crystal  space group  system  functional  remark  substitution energy [eV]
SrPtZn  No. 194  In at the Zn position (In(Zn)), site fraction 1/8  DFT-HSE06  doubtful: it includes the strain energy of another functional's geometry  0.08